{"compound": "Sc4RuCo3", "space_group": "P4/mmm", "system": "lutetium substitutional on scandium (Lu_Sc) (next to 8 Co), substitution level 1/16", "method": "PBEsol", "lattice constant a [Å]": 3.112, "lattice constant c [Å]": 12.37, "mean distance from the doped site to its 8 nearest neighbours [Å]": 2.713, "change in volume per atom [%]": 0.783}
{"compound": "Ag3Cu2", "space_group": "P4mm", "system": "Pt substituting for Cu (site 4 of 4), 1 in 16", "method": "r2SCAN", "lattice constant a [Å]": 2.888, "lattice constant c [Å]": 18.07, "mean distance from the doped site to its 8 nearest neighbours [Å]": 2.568, "change in volume per atom [%]": 0.703}
{"compound": "MgHgZn2Se4", "space_group": "Cm", "system": "Ag substituting for Hg, 1 in 4", "method": "r2SCAN", "lattice constant a [Å]": 15.47, "lattice constant b [Å]": 4.088, "lattice constant c [Å]": 7.119, "mean distance from the doped site to its 4 nearest neighbours [Å]": 2.590, "change in volume per atom [%]": -0.843}
{"compound": "ZnIn2SiO6", "space_group": "R-3", "system": "gallium substitutional on silicon (Ga_Si), substitution level 1/4", "method": "r2SCAN", "lattice constant a [Å]": 5.301, "lattice constant c [Å]": 13.13, "mean distance from the doped site to its 6 nearest neighbours [Å]": 1.963, "change in volume per atom [%]": 2.362}
{"compound": "H3CdSI3", "space_group": "P1", "method": "HSE06+D3", "lattice constant a [Å]": 4.654, "lattice constant b [Å]": 7.278, "lattice constant c [Å]": 7.361, "density [g/cm³]": 3.607, "mean distance to the nearest neighbour [Å]": 2.019, "mean spacing of the layers [Å]": 5.715}
{"compound": "NaTlS3", "space_group": "Cm", "method": "r2SCAN", "lattice constant a [Å]": 8.671, "lattice constant b [Å]": 7.079, "lattice constant c [Å]": 4.519}
{"compound": "Hg3SeTe2", "space_group": "I-4m2", "method": "PBEsol", "lattice constant a [Å]": 4.537, "lattice constant c [Å]": 19.06, "density [g/cm³]": 7.924, "mean distance to the nearest neighbour [Å]": 2.751, "shortest distance between two atoms [Å]": 2.696}
{"compound": "SrSnF6", "space_group": "R-3", "system": "Ga substituting for Sn, 1 in 4", "method": "r2SCAN", "lattice constant a [Å]": 6.071, "lattice constant c [Å]": 15.10, "mean distance from the doped site to its 6 nearest neighbours [Å]": 1.885, "change in volume per atom [%]": -3.286}
{"compound": "SnB2O3F2", "space_group": "P31m", "system": "Ge substituting for Sn, 1 in 8", "method": "r²SCAN+rVV10", "lattice constant a [Å]": 4.485, "lattice constant c [Å]": 4.665, "mean distance from the doped site to its 3 nearest neighbours [Å]": 2.066, "change in volume per atom [%]": -0.610}
{"compound": "BaPdS6", "space_group": "P-1", "method": "HSE06", "lattice constant a [Å]": 5.631, "lattice constant b [Å]": 5.952, "lattice constant c [Å]": 7.738, "density [g/cm³]": 3.004, "mean distance to the nearest neighbour [Å]": 2.213, "mean distance from Pd to its 4 nearest neighbours [Å]": 2.360}
{"compound": "Pb5S2SeTe2", "space_group": "C2", "system": "arsenic substitutional on sulfur (As_S) (site 1 of 2), substitution level 1/6", "method": "r2SCAN", "lattice constant a [Å]": 7.645, "lattice constant b [Å]": 22.16, "lattice constant c [Å]": 4.373, "mean distance from the doped site to its 6 nearest neighbours [Å]": 2.990, "change in volume per atom [%]": -0.248}
{"compound": "Ba2AlTe4", "space_group": "P21/m", "system": "iodine substitutional on tellurium (I_Te) (site 1 of 3), substitution level 1/16", "method": "r2SCAN", "lattice constant a [Å]": 8.081, "lattice constant b [Å]": 7.012, "lattice constant c [Å]": 9.839, "mean distance from the doped site to its nearest neighbour [Å]": 2.750, "change in volume per atom [%]": 1.506}
{"compound": "Hf4NbC2N3", "space_group": "Cm", "system": "chlorine substitutional on carbon (Cl_C) (site 1 of 2), substitution level 1/6", "method": "r2SCAN", "lattice constant a [Å]": 10.27, "lattice constant b [Å]": 4.594, "lattice constant c [Å]": 7.261, "mean distance from the doped site to its 6 nearest neighbours [Å]": 2.520, "change in volume per atom [%]": 2.885}
{"compound": "CsB2TaO6", "space_group": "Pmn21", "system": "rhenium substitutional on tantalum (Re_Ta), substitution level 1/4", "method": "r2SCAN", "lattice constant a [Å]": 7.594, "lattice constant b [Å]": 3.865, "lattice constant c [Å]": 9.845, "mean distance from the doped site to its 6 nearest neighbours [Å]": 1.949, "change in volume per atom [%]": -1.186}
{"compound": "FeIrPt6", "space_group": "C2/m", "method": "PBEsol", "lattice constant a [Å]": 5.458, "lattice constant b [Å]": 5.457, "lattice constant c [Å]": 8.273}
{"compound": "Nb7C3N4", "space_group": "P-6m2", "system": "B substituting for C (site 2 of 2), 16.7% B", "method": "r2SCAN", "lattice constant a [Å]": 2.988, "lattice constant c [Å]": 20.35, "mean distance from the doped site to its 6 nearest neighbours [Å]": 2.440, "change in volume per atom [%]": 1.022}
{"compound": "Ca3YPt4", "space_group": "I4/mmm", "method": "r2SCAN", "lattice constant a [Å]": 4.900, "lattice constant c [Å]": 13.92}
{"compound": "rock-salt InN", "space_group": "Fm-3m", "system": "Mg substituting for In, 25% Mg", "method": "r2SCAN", "lattice constant a [Å]": 4.590, "mean distance from the doped site to its 6 nearest neighbours [Å]": 2.295, "change in volume per atom [%]": -4.607}
{"compound": "Zr10Si7", "space_group": "P-31m", "system": "arsenic substitutional on silicon (As_Si) (6-fold site), substitution level 1/21", "method": "r2SCAN", "lattice constant a [Å]": 8.104, "lattice constant c [Å]": 5.668, "mean distance from the doped site to its 6 nearest neighbours [Å]": 2.609, "change in volume per atom [%]": 0.104}
{"compound": "In4Al3P2As5", "space_group": "P1", "system": "silicon substitutional on arsenic (Si_As) (site 2 of 5), substitution level 1/10", "method": "r2SCAN", "lattice constant a [Å]": 4.092, "lattice constant b [Å]": 7.163, "lattice constant c [Å]": 12.56, "mean distance from the doped site to its 4 nearest neighbours [Å]": 2.537, "change in volume per atom [%]": -0.100}
{"compound": "Mn2IrN", "space_group": "P-6m2", "method": "r2SCAN", "lattice constant a [Å]": 2.651, "lattice constant c [Å]": 6.600}
{"compound": "WMoSi2", "space_group": "P4mm", "method": "r2SCAN", "lattice constant a [Å]": 3.173, "lattice constant c [Å]": 5.545}
{"compound": "Ti7VC2N6", "space_group": "P1", "method": "r2SCAN", "lattice constant a [Å]": 2.992, "lattice constant b [Å]": 5.187, "lattice constant c [Å]": 9.958}
{"compound": "LaIrIn4", "space_group": "Pmma", "method": "r2SCAN", "lattice constant a [Å]": 8.459, "lattice constant b [Å]": 4.465, "lattice constant c [Å]": 7.497}